formula, symmetry, case, theory, remark, surface energy σ [J/m²]
AgAlS2, R-3m, "(10-10) surface, 10.1 Å film", r2SCAN+D3(BJ), -, 1.30
(10-10)-oriented ScZrIn surface, P6_3/mmc, slab thickness = 8.6 Å, DFT-r2SCAN, -, 1.45
(11-20)-oriented Ti2PdN surface, P6_3/mmc, slab thickness = 5.9 Å, DFT-r2SCAN, -, 2.20
(100)-oriented Fr2MgF4 surface, I4/mmm, slab thickness = 8.4 Å, PET-MAD-S 1.6 (machine-learned potential), -, 0.33
Ta2PtPd4, C2/m, "(100) surface, 4.4 Å film", DFT-HSE06, doubtful: it includes the strain energy of another functional's geometry, 2.13
(311)-oriented CaF2-type NiSi2 surface, -, slab thickness = 19.5 Å, DFT-r2SCAN, -, 1.41
V3W3Ge2, R32, "(10-10) surface, 3.9 Å film", PET-OMat-S (machine-learned potential), -, 2.27
Au3In4Sn2, I-4m2, "(100) surface, 4.6 Å film", PET-OMat-S (machine-learned potential), -, 0.43